free-standing (100) slab of polar orthorhombic (Pca21) Hf0.5Zr0.5O2 with 6 cation layers, polarization along c, layer-ordered Hf/Zr, 1×2 surface cell, clean faces, 2 Dy on Hf sites and 1 O vacancy per 51 Å², dopants in the surface cation layer on the side whose vacuum level was lower in the undoped film by r²SCAN+rVV10 (remark: this method missed its lab check; the doped film is only metastable; the doped film is only metastable with the dopants in the middle; includes a rearrangement of a face with the dopants in the middle) → segregation energy of Dy from the film's middle, negative if favorable -0.465 eV per Dy